Relaxed structures from a DFT study of interstitial Mg at the 90° Shockley partial in Si (Fd-3m)

They can include metastable forms and reference structures, such as a clean host or a free molecule. Learned potentials proposed many of the starting structures, and made any amorphous part.

The defect in the dipole's cell (MgSi576, charge +2), relaxed in r2SCAN:
577
Lattice="18.8433 -18.9121 -0.0004 21.0148 18.9121 -0.0003 0 0 15.3992" pbc="T T T"
Si 23.083 -12.99 0.044
Si 18.676 -12.195 0.041
Si 25.256 -12.159 0.035
Si 11.93 -9.844 0.033
Si 14.168 -9.044 0
Si 9.706 -5.786 0.048
Si 30.72 5.797 0.044
Si 26.256 9.059 0.001
Si 21.788 9.85 -0.002
Si 28.495 9.859 0.034
Si 15.167 12.16 0.048
Si 21.759 12.21 0.044
Si 21.011 -16.148 0.105
Si 16.569 -15.334 0.097
Si 16.46 -12.976 0.051
Si 7.477 -6.655 0.053
Si 9.697 -3.37 0.068
Si 31.765 -2.888 0.149
Si 5.071 -2.747 0.111
Si 35.367 2.788 0.116
Si 8.648 2.896 0.128
Si 30.726 3.376 0.065
Si 4.344 3.57 0.103
Si 32.948 6.668 0.053
Si 17.347 12.972 0.055
Si 23.973 12.998 0.051
Si 23.876 15.357 0.097
Si 19.441 16.165 0.112
Si 37.977 -0.391 0.204
Si 2.488 0.407 0.199
Si 17.283 15.318 0.187
Si 4.744 -0.392 0.264
Si 35.743 0.444 0.335
Si 31.327 -0.611 0.537
Si 9.092 0.619 0.533
Si 29.056 -0.62 1.429
Si 11.361 0.628 1.422
Si 15.743 -0.394 1.687
Si 22.408 -0.383 1.749
Si 18.005 0.398 1.749
Si 24.669 0.41 1.692
Si 26.365 -5.926 1.841
Si 26.424 -3.588 1.801
Si 13.148 -3.471 1.822
Si 19.895 -3.538 1.823
Si 28.639 -2.901 1.786
Si 15.447 -2.739 1.815
Si 22.13 -2.731 1.813
Si 18.285 2.746 1.811
Si 24.97 2.754 1.816
Si 11.776 2.909 1.782
Si 27.27 3.488 1.824
Si 13.991 3.594 1.799
Si 20.52 3.553 1.823
Si 14.053 5.932 1.84
Si 15.294 -9.831 1.929
Si 21.945 -9.841 1.916
Si 28.517 -9.801 1.863
Si 17.526 -9.05 1.917
Si 24.141 -9.037 1.905
Si 30.734 -6.795 1.862
Si 17.557 -6.687 1.873
Si 24.159 -6.693 1.863
Si 13.084 -5.852 1.878
Si 19.79 -5.897 1.864
Si 20.63 5.912 1.864
Si 27.337 5.867 1.878
Si 16.258 6.7 1.863
Si 22.863 6.702 1.874
Si 9.685 6.795 1.858
Si 16.282 9.044 1.908
Si 22.9 9.064 1.918
Si 11.901 9.802 1.864
Si 18.479 9.845 1.92
Si 25.131 9.848 1.93
Si 17.704 -16.134 2.03
Si 19.901 -15.342 2.022
Si 13.093 -13.005 1.984
Si 19.789 -12.987 1.972
Si 15.32 -12.201 1.969
Si 21.987 -12.195 1.963
Si 10.814 -9.022 1.959
Si 10.827 -6.617 1.96
Si 32.912 -5.991 1.975
Si 6.321 -5.886 1.984
Si 6.248 -3.514 2.023
Si 8.468 -2.649 2.03
Si 31.959 2.666 2.027
Si 5.441 2.769 2.038
Si 34.178 3.535 2.026
Si 7.569 3.66 2.04
Si 7.507 5.991 1.966
Si 29.595 6.629 1.958
Si 29.611 9.035 1.958
Si 18.451 12.197 1.976
Si 25.11 12.218 1.97
Si 20.645 13 1.976
Si 20.547 15.355 2.032
Si 22.742 16.154 2.031
Si 32.855 -3.662 2.053
Si 34.977 -2.757 2.067
Si 1.424 -0.398 2.119
Si 39.035 0.419 2.124
Si 34.614 -0.411 2.226
Si 5.81 0.423 2.212
Si 8.089 -0.311 2.393
Si 32.337 0.33 2.388
Si 12.374 -0.304 3.417
Si 28.042 0.32 3.421
Si 25.749 -0.394 3.588
Si 14.668 0.406 3.587
Si 29.645 -3.752 3.734
Si 16.549 -3.536 3.746
Si 23.197 -3.528 3.74
Si 18.809 -2.747 3.743
Si 25.419 -2.737 3.716
Si 12.025 -2.645 3.739
Si 19.08 -0.396 3.68
Si 21.335 0.413 3.681
Si 14.998 2.749 3.716
Si 28.396 2.66 3.738
Si 21.607 2.764 3.744
Si 17.219 3.54 3.74
Si 23.868 3.552 3.747
Si 10.774 3.756 3.733
Si 18.638 -9.836 3.846
Si 25.223 -9.825 3.834
Si 27.419 -9.052 3.789
Si 14.169 -9.042 3.849
Si 20.853 -9.045 3.835
Si 14.197 -6.662 3.807
Si 20.881 -6.687 3.793
Si 27.419 -6.732 3.77
Si 29.638 -6.056 3.772
Si 16.451 -5.898 3.793
Si 23.095 -5.884 3.782
Si 17.324 5.896 3.784
Si 23.97 5.914 3.794
Si 10.779 6.061 3.771
Si 12.998 6.736 3.77
Si 19.538 6.698 3.795
Si 26.224 6.679 3.808
Si 13 9.056 3.791
Si 19.574 9.055 3.84
Si 15.197 9.828 3.838
Si 21.788 9.849 3.849
Si 16.562 -15.339 3.944
Si 16.459 -12.98 3.899
Si 23.084 -12.989 3.894
Si 18.675 -12.195 3.89
Si 25.257 -12.158 3.885
Si 11.93 -9.841 3.883
Si 7.477 -6.655 3.903
Si 9.706 -5.786 3.898
Si 9.696 -3.37 3.918
Si 30.724 3.387 3.914
Si 30.718 5.803 3.896
Si 32.947 6.674 3.9
Si 26.256 9.059 3.851
Si 28.495 9.858 3.883
Si 15.17 12.161 3.891
Si 21.76 12.209 3.894
Si 17.342 12.995 3.899
Si 23.974 12.998 3.902
Si 23.878 15.357 3.947
Si 21.014 -16.148 3.954
Si 31.768 -2.886 3.983
Si 5.073 -2.748 3.962
Si 37.954 -0.391 4.047
Si 2.495 0.408 4.047
Si 35.365 2.769 3.957
Si 8.648 2.896 3.978
Si 4.346 3.571 3.952
Si 17.253 15.347 3.963
Si 19.425 16.164 3.958
Si 4.748 -0.392 4.114
Si 35.7 0.414 4.109
Si 31.329 -0.607 4.377
Si 9.092 0.619 4.383
Si 29.06 -0.616 5.272
Si 11.361 0.628 5.272
Si 15.743 -0.394 5.537
Si 24.674 0.41 5.537
Si 26.425 -3.587 5.648
Si 28.639 -2.897 5.627
Si 22.412 -0.383 5.598
Si 18.005 0.398 5.598
Si 11.777 2.909 5.631
Si 13.991 3.595 5.649
Si 28.517 -9.801 5.712
Si 30.733 -6.794 5.707
Si 17.557 -6.687 5.722
Si 24.159 -6.693 5.711
Si 13.085 -5.851 5.728
Si 19.79 -5.897 5.713
Si 26.365 -5.925 5.688
Si 13.148 -3.471 5.672
Si 19.895 -3.538 5.671
Si 15.448 -2.739 5.665
Si 22.13 -2.731 5.659
Si 18.285 2.746 5.661
Si 24.971 2.754 5.665
Si 27.271 3.488 5.67
Si 20.52 3.553 5.673
Si 14.053 5.933 5.69
Si 20.631 5.911 5.715
Si 27.338 5.867 5.728
Si 16.258 6.702 5.714
Si 22.863 6.702 5.724
Si 9.686 6.796 5.707
Si 11.901 9.803 5.713
Si 13.093 -13.001 5.829
Si 19.79 -12.987 5.821
Si 15.321 -12.2 5.816
Si 21.987 -12.194 5.812
Si 15.295 -9.83 5.778
Si 21.945 -9.841 5.765
Si 10.814 -9.021 5.809
Si 17.526 -9.049 5.766
Si 24.141 -9.036 5.754
Si 10.828 -6.617 5.811
Si 32.911 -5.989 5.817
Si 6.321 -5.887 5.834
Si 7.507 5.991 5.816
Si 29.595 6.633 5.808
Si 16.281 9.046 5.758
Si 29.61 9.038 5.809
Si 22.9 9.064 5.769
Si 18.478 9.849 5.769
Si 25.131 9.848 5.781
Si 18.449 12.203 5.813
Si 25.11 12.218 5.821
Si 20.645 13 5.824
Si 17.705 -16.132 5.874
Si 19.902 -15.341 5.87
Si 32.854 -3.659 5.891
Si 6.248 -3.514 5.874
Si 34.978 -2.757 5.88
Si 8.468 -2.648 5.88
Si 31.959 2.67 5.874
Si 5.441 2.769 5.888
Si 34.178 3.541 5.859
Si 7.569 3.66 5.89
Si 20.545 15.356 5.869
Si 22.74 16.154 5.879
Si 1.427 -0.398 5.963
Si 34.61 -0.413 6.036
Si 39.039 0.421 5.952
Si 5.81 0.423 6.063
Si 8.089 -0.311 6.244
Si 32.337 0.333 6.229
Si 12.374 -0.304 7.266
Si 28.042 0.321 7.264
Si 25.748 -0.394 7.437
Si 14.668 0.406 7.437
Si 19.081 -0.397 7.529
Si 21.336 0.412 7.529
Si 27.419 -9.053 7.638
Si 20.88 -6.687 7.642
Si 27.416 -6.734 7.617
Si 29.636 -6.059 7.617
Si 16.451 -5.898 7.643
Si 23.094 -5.885 7.63
Si 29.64 -3.756 7.574
Si 16.55 -3.536 7.596
Si 23.191 -3.528 7.587
Si 18.81 -2.747 7.593
Si 25.41 -2.736 7.558
Si 12.025 -2.645 7.589
Si 14.998 2.749 7.566
Si 28.394 2.661 7.587
Si 21.607 2.763 7.594
Si 17.22 3.539 7.59
Si 23.868 3.552 7.596
Si 10.774 3.756 7.582
Si 17.324 5.896 7.633
Si 23.97 5.914 7.644
Si 10.779 6.061 7.62
Si 12.998 6.736 7.62
Si 19.538 6.7 7.645
Si 12.999 9.056 7.639
Si 16.462 -12.972 7.747
Si 23.084 -12.99 7.743
Si 18.678 -12.192 7.739
Si 25.256 -12.158 7.735
Si 11.93 -9.842 7.733
Si 18.638 -9.834 7.696
Si 25.222 -9.825 7.684
Si 14.169 -9.043 7.699
Si 20.853 -9.044 7.684
Si 14.197 -6.663 7.657
Si 9.706 -5.786 7.748
Si 30.718 5.806 7.746
Si 26.224 6.678 7.657
Si 32.949 6.671 7.749
Si 19.573 9.059 7.689
Si 26.257 9.059 7.701
Si 15.196 9.83 7.688
Si 21.788 9.85 7.699
Si 28.495 9.859 7.734
Si 15.166 12.165 7.735
Si 21.759 12.21 7.743
Si 17.343 12.984 7.746
Si 21.012 -16.148 7.804
Si 16.572 -15.329 7.79
Si 7.477 -6.654 7.754
Si 9.697 -3.37 7.769
Si 31.763 -2.887 7.822
Si 5.071 -2.747 7.812
Si 35.37 2.799 7.793
Si 8.648 2.896 7.827
Si 30.722 3.389 7.757
Si 4.345 3.571 7.803
Si 23.973 12.998 7.752
Si 17.269 15.336 7.761
Si 23.875 15.358 7.797
Si 19.436 16.163 7.804
Si 37.987 -0.391 7.886
Si 2.489 0.408 7.897
Si 35.757 0.453 7.86
Si 4.745 -0.392 7.964
Si 31.324 -0.611 8.209
Si 9.092 0.619 8.233
Si 29.057 -0.611 9.122
Si 11.361 0.628 9.122
Si 28.613 -2.891 9.45
Si 15.743 -0.394 9.386
Si 22.41 -0.384 9.448
Si 18.005 0.397 9.448
Si 24.672 0.41 9.384
Si 26.36 -5.929 9.536
Si 26.404 -3.59 9.492
Si 13.148 -3.471 9.522
Si 19.895 -3.538 9.522
Si 15.448 -2.739 9.515
Si 22.13 -2.732 9.51
Si 18.285 2.746 9.511
Si 24.97 2.754 9.515
Si 11.777 2.909 9.481
Si 27.27 3.488 9.519
Si 13.991 3.595 9.499
Si 20.52 3.552 9.522
Si 14.053 5.933 9.539
Si 15.294 -9.831 9.629
Si 21.943 -9.842 9.615
Si 28.517 -9.8 9.561
Si 17.526 -9.05 9.616
Si 24.139 -9.039 9.603
Si 30.732 -6.791 9.552
Si 17.557 -6.687 9.573
Si 24.154 -6.695 9.561
Si 13.085 -5.851 9.578
Si 19.789 -5.897 9.563
Si 20.631 5.911 9.564
Si 27.337 5.867 9.578
Si 16.259 6.7 9.563
Si 22.863 6.702 9.574
Si 9.687 6.796 9.557
Si 16.282 9.044 9.605
Si 22.9 9.064 9.618
Si 11.903 9.803 9.562
Si 25.131 9.848 9.63
Si 18.477 9.852 9.62
Si 17.702 -16.13 9.724
Si 19.901 -15.342 9.72
Si 13.094 -13.004 9.68
Si 19.788 -12.987 9.671
Si 15.322 -12.201 9.667
Si 21.986 -12.196 9.662
Si 10.814 -9.022 9.659
Si 10.828 -6.617 9.661
Si 32.917 -5.996 9.673
Si 6.321 -5.886 9.684
Si 32.838 -3.659 9.738
Si 6.248 -3.514 9.723
Si 35.005 -2.76 9.682
Si 8.468 -2.648 9.73
Si 31.955 2.688 9.724
Si 5.441 2.769 9.738
Si 34.183 3.535 9.713
Si 7.57 3.66 9.74
Si 7.508 5.992 9.666
Si 29.594 6.632 9.659
Si 29.611 9.037 9.66
Si 18.447 12.209 9.667
Si 25.11 12.218 9.67
Si 20.644 13.001 9.675
Si 20.541 15.355 9.723
Si 22.737 16.154 9.73
Si 1.422 -0.398 9.816
Si 34.688 -0.314 9.799
Si 39.032 0.424 9.811
Si 5.81 0.423 9.912
Si 8.089 -0.311 10.093
Si 32.327 0.344 10.051
Si 12.374 -0.304 11.116
Si 28.034 0.324 11.113
Si 25.741 -0.395 11.288
Si 14.668 0.406 11.286
Si 29.51 -3.797 11.418
Si 16.549 -3.536 11.446
Si 23.191 -3.529 11.439
Si 18.81 -2.748 11.443
Si 25.413 -2.738 11.414
Si 12.025 -2.645 11.439
Si 19.08 -0.397 11.379
Si 21.335 0.412 11.379
Si 14.998 2.749 11.415
Si 28.393 2.663 11.439
Si 21.607 2.763 11.443
Si 17.22 3.539 11.439
Si 23.867 3.552 11.446
Si 10.774 3.756 11.432
Si 18.636 -9.838 11.546
Si 25.216 -9.831 11.534
Si 27.413 -9.064 11.489
Si 14.169 -9.044 11.549
Si 20.851 -9.047 11.535
Si 14.197 -6.663 11.507
Si 20.878 -6.688 11.493
Si 27.401 -6.747 11.468
Si 29.625 -6.095 11.471
Si 16.451 -5.899 11.493
Si 23.093 -5.886 11.481
Si 17.324 5.896 11.483
Si 23.97 5.914 11.493
Si 10.779 6.061 11.47
Si 12.998 6.735 11.469
Si 19.538 6.699 11.494
Si 26.224 6.679 11.507
Si 12.999 9.056 11.49
Si 19.574 9.058 11.537
Si 15.198 9.822 11.536
Si 21.788 9.85 11.548
Si 16.566 -15.341 11.644
Si 16.457 -12.981 11.599
Si 23.082 -12.992 11.594
Si 18.674 -12.198 11.59
Si 25.255 -12.162 11.585
Si 11.93 -9.844 11.583
Si 7.477 -6.654 11.603
Si 9.707 -5.786 11.598
Si 9.697 -3.37 11.618
Si 30.722 3.387 11.616
Si 30.718 5.804 11.597
Si 32.949 6.668 11.601
Si 26.256 9.059 11.551
Si 28.495 9.859 11.583
Si 15.17 12.156 11.588
Si 21.759 12.21 11.593
Si 17.335 12.998 11.596
Si 23.973 12.999 11.601
Si 23.875 15.358 11.647
Si 21.011 -16.148 11.654
Si 31.628 -2.987 11.695
Si 5.071 -2.747 11.661
Si 37.975 -0.39 11.745
Si 2.489 0.407 11.748
Si 35.358 2.787 11.658
Si 8.648 2.896 11.677
Si 4.344 3.569 11.652
Si 17.254 15.361 11.659
Si 19.433 16.168 11.658
Mg 33.747 -1.615 11.766
Si 4.744 -0.391 11.813
Si 35.729 0.437 11.808
Si 31.261 -0.608 12.054
Si 9.092 0.619 12.083
Si 29.001 -0.625 12.987
Si 11.361 0.628 12.971
Si 15.743 -0.394 13.236
Si 24.669 0.41 13.238
Si 22.408 -0.384 13.298
Si 18.005 0.397 13.298
Si 11.777 2.909 13.331
Si 13.991 3.594 13.348
Si 28.515 -9.802 13.412
Si 30.73 -6.796 13.414
Si 17.556 -6.688 13.423
Si 24.154 -6.695 13.412
Si 13.084 -5.852 13.428
Si 19.789 -5.898 13.413
Si 26.361 -5.931 13.392
Si 26.401 -3.592 13.354
Si 13.148 -3.472 13.371
Si 19.894 -3.539 13.372
Si 28.619 -2.909 13.352
Si 15.448 -2.739 13.365
Si 22.13 -2.732 13.361
Si 18.285 2.746 13.361
Si 24.969 2.754 13.365
Si 27.268 3.487 13.372
Si 20.52 3.552 13.372
Si 14.053 5.933 13.389
Si 20.631 5.911 13.414
Si 27.337 5.867 13.428
Si 16.259 6.7 13.413
Si 22.863 6.702 13.423
Si 9.686 6.794 13.407
Si 11.901 9.799 13.413
Si 13.091 -13.008 13.533
Si 19.788 -12.988 13.521
Si 15.32 -12.205 13.518
Si 21.986 -12.196 13.512
Si 15.293 -9.833 13.479
Si 21.943 -9.842 13.465
Si 17.525 -9.051 13.466
Si 10.814 -9.023 13.509
Si 24.139 -9.039 13.455
Si 10.828 -6.618 13.51
Si 32.917 -6.008 13.518
Si 6.321 -5.886 13.534
Si 7.507 5.991 13.516
Si 29.594 6.631 13.51
Si 16.283 9.044 13.458
Si 29.61 9.036 13.509
Si 22.9 9.064 13.468
Si 25.131 9.848 13.48
Si 18.477 9.853 13.465
Si 18.447 12.209 13.513
Si 25.11 12.218 13.52
Si 20.645 13 13.524
Si 17.702 -16.132 13.579
Si 19.9 -15.343 13.571
Si 32.837 -3.676 13.618
Si 6.248 -3.514 13.572
Si 8.468 -2.648 13.579
Si 31.958 2.658 13.569
Si 5.44 2.769 13.588
Si 34.177 3.529 13.575
Si 7.569 3.66 13.59
Si 20.542 15.354 13.575
Si 22.738 16.154 13.579
Si 35.026 -2.803 13.685
Si 1.421 -0.398 13.666
Si 39.031 0.422 13.668
Si 34.674 -0.359 13.848
Si 5.809 0.423 13.762
Si 8.089 -0.311 13.942
Si 32.331 0.307 13.933
Si 12.374 -0.304 14.966
Si 28.028 0.324 14.989
Si 25.736 -0.396 15.14
Si 14.668 0.406 15.136
Si 19.08 -0.397 15.229
Si 21.334 0.412 15.229
Si 27.418 -9.054 15.34
Si 20.879 -6.688 15.343
Si 27.416 -6.735 15.321
Si 29.636 -6.063 15.326
Si 16.451 -5.899 15.343
Si 23.093 -5.886 15.333
Si 29.643 -3.76 15.292
Si 16.549 -3.536 15.296
Si 23.19 -3.529 15.291
Si 18.81 -2.748 15.293
Si 25.41 -2.738 15.273
Si 12.025 -2.645 15.288
Si 14.998 2.749 15.265
Si 28.393 2.663 15.288
Si 21.607 2.763 15.293
Si 17.219 3.539 15.289
Si 23.867 3.552 15.296
Si 10.774 3.756 15.282
Si 17.324 5.896 15.333
Si 23.97 5.914 15.343
Si 10.779 6.06 15.321
Si 12.998 6.735 15.319
Si 19.538 6.7 15.342
Si 12.999 9.055 15.341
Si 18.637 -9.836 15.396
Si 25.221 -9.826 15.384
Si 20.852 -9.045 15.385
Si 14.197 -6.664 15.357
Si 26.224 6.679 15.357
Si 19.573 9.059 15.386
Si 15.197 9.826 15.387
